Simulation summary

crystal	system	theory	remark	¹⁷O NMR quadrupolar coupling parameter C_Q [MHz]
underdense amorphous InGaZnO$_4$ of density 5.24 g/cm³	O atom (bonded to 2 In and 2 Zn; 3.82 Å from the defect) at an O vacancy (charge 0; the missing O was bonded to 1 In, 1 Ga and 1 Zn; nearest metals Ga at 1.5 Å, In at 1.9 Å, Zn at 3.0 Å, Zn at 3.4 Å and Zn at 3.7 Å)	LAK on r2SCAN geometries	such values missed their lab check; a learned potential made the glass	3.27